Simulation summary

## Cl-terminated Si(111) (one Cl per surface Si atom), etch step (*Si)3SiCl + H2O(g) → (*Si)2SiCl(OH) + *SiH (H2O breaking the Si-Si back bond), 1.15 nm² cell
rev-vdW-DF2//r2SCAN+rVV10 results
remark: r2SCAN+rVV10 missed its lab check on barriers
activation barrier (from the adsorbed state): 2.16 eV
transition-state energy (relative to the separated reactants): 2.06 eV
reverse barrier: 1.61 eV
overall barrier (largest rise from any state to a later one): 2.16 eV